When the band of the Si-O stretch of OH bonded to Hf and Si (one mode per cell) at the reacting site before the step O-HfCl3* + Me2NNH2 → O-HfCl2(NHNMe2)* + HCl (earlier: HfCl4 binds at O-H and loses Cl as HCl) on hydroxylated (101) face of α-cristobalite SiO2 with 4.9 OH nm⁻² present as single silanols (A_cell = 1.6 nm²) is calculated with r2SCAN+rVV10 (remark: such values missed their lab check in r2SCAN+rVV10; less sure, as it couples to atoms that were held), the wave number (harmonic) is 829 1/cm and the harmonic wavenumber ν̃ of the deuterated analogue (D instead of H) is 809 1/cm.